DFT results

* SrPbSn$_2$O$_6$ [P4/mmm], on the lattice of SrCaSn2O6: HSE06@PBE computed smallest direct gap 3.967 eV
* TlPO$_3$ [P$\bar{4}$2$_1$c]: PBEsol mean electron mass 0.57 m_e
* ThHf$_2$O$_6$ [C2/c], on the lattice of ThTi2O6: PBEsol computed band gap 4.45 eV
* WNbS$_2$Se$_2$ [P$\bar{6}$m2]: LDA (VWN) density of states within about 0.2 eV of the Fermi level 0.486 states/eV per atom
* Hf$_3$Co$_3$GeSi$_2$ [P$\bar{6}$]: r2SCAN net moment 0.12 μB/atom
* fluorite-type CoSi2 [Fm-3m]: vdW-DF-cx elastic constant C44 87.67 GPa; vs lab value: C44 = 84 GPa (single crystal, 298 K, ultrasonic)
* Au$_5$Cu$_3$Sn$_8$ [C2/m]: PBE density of states within about 0.4 eV of the Fermi level 0.369 states/eV per atom, shear modulus (Hill average) 24.99 GPa, Young's modulus (Hill average) 67.46 GPa, Poisson's ratio (Hill average) 0.350, longitudinal speed of sound in a polycrystal 3.292 km/s, transverse speed of sound in a polycrystal 1.582 km/s
* CSiO4 [F-43m]: PBEsol volume 13.4 Å³/atom
* Pt3TeSSe4 [Cm]: PBEsol energy of formation -0.40 eV/atom
* WTiTe4 [Cm]: rev-vdW-DF2 density of states within about 0.2 eV of the Fermi level 0.646 states/eV per atom
* GeSiO$_4$ [P2$_1$], -0.75% biaxial strain in the (001) plane: PBEsol volume 14.4 Å³/atom
* TaTiCN [P4/mmm]: r2SCAN energy of formation -1.22 eV/atom
* AlGaNAs [P$\bar{6}$m2]: vdW-DF-cx volume 20.4 Å³/atom
* PbSi$_3$C$_4$ [P3m1], -0.75% uniaxial strain along [11-20]: PBE volume 12.3 Å³/atom
* beta-LiAl [Fd$\bar{3}$m], -0.75% biaxial strain in the (001) plane: revPBE volume 16.3 Å³/atom
* CuZnO$_2$ [R3m]: MACE-MPA-0 (machine-learned potential) elastic constant C44 15.53 GPa, Poisson's ratio (Hill average) 0.415, longitudinal speed of sound in a polycrystal 5.321 km/s, transverse speed of sound in a polycrystal 2.029 km/s, elastic Debye temperature 298.7 K
* Ge$_3$Si$_2$ [R$\bar{3}$m]: GFN1-xTB (tight binding) volume 23.3 Å³/atom
* KSrHfBiO$_6$ [F$\bar{4}$3m]: LAK computed band gap 2.11 eV
* FePdCo$_2$ [I4/mmm], +2.4% biaxial strain in the (001) plane, other dimensions held: r2SCAN density of states within about 0.2 eV of the Fermi level 0.753 states/eV per atom, mean Fermi velocity 3.803 10⁵ m/s, spin polarisation near the Fermi level -66.19 %, largest spin moment on one atom 3.096 μB, energy relative to the unstrained cell 15.67 meV/atom, mean in-plane stress, positive in tension 8.181 GPa
* ThC12 [Fm-3m], on the lattice of ThB12: r2SCAN mean distance to the nearest neighbour 1.572 Å, mean distance from the C site to its 5 nearest neighbours 1.855 Å
* HfTa$_2$Nb$_2$N$_5$ [I4mm], I4mm order with 40% unlike pairs: PBEsol lattice constant a 3.104 Å, lattice constant c 22.23 Å, density 12.35 g/cm³, mean distance to the nearest neighbour 2.180 Å
* TiOHCl [Pmm2], +0.8% biaxial strain in the (001) plane: LDA (remark: doubtful) volume 11.3 Å³/atom
* Sn$_2$Pb$_3$Si$_3$ [P3m1]: RPBE energy of formation 0.39 eV/atom
* Al$_2$PAs [P$\bar{4}$m2], -1.2% biaxial strain in the (001) plane: optB86b-vdW energy relative to the unstrained cell 2.477 meV/atom, mean in-plane stress, positive in tension -1.477 GPa